Calculated properties

According to transition-state theory on ωB97M-V//r2SCAN+rVV10 (no better than guessing on published processes), the initial uptake of tricarbonyl(2,3-dimethylbutadiene)ruthenium with no inhibitor on Si0.5Ge0.5(100)-(2×1), with one H on each dimer atom versus methylated amorphous SiO2 (a model of SiOCH), with 2.8 Si-CH3 and 1.4 OH per nm² (gas-phase precursor at a pressure of 10 Pa) (remark: r2SCAN+rVV10 missed its lab check on sticking probabilities; first steps on ideal surfaces, not a film's selectivity; one patch of a glass that a learned potential made; the limits are for a further step that takes 1 s or no time; the slab may have a lower form; this approach missed its lab check on selectivity; uptake on H-terminated SiGe may be too low; uptake on SiOCH may be too low) has a lower limit of log10 of the uptake rate on H-terminated SiGe over that on SiOCH (250 °C) of -2.8, a lower limit of log10 of the uptake rate on H-terminated SiGe over that on SiOCH (350 °C) of -1.9, a upper limit of log10 of the uptake rate on H-terminated SiGe over that on SiOCH (250 °C) of -1.2 and a upper limit of log10 of the uptake rate on H-terminated SiGe over that on SiOCH (350 °C) of 0.8.